DFT results

[DFT-r2SCAN] V2WCr (space group F-43m): E_f = 0.01 eV per atom
[DFT-r2SCAN] Sc8As6Se (space group Fm-3m): E_f = -1.50 eV per atom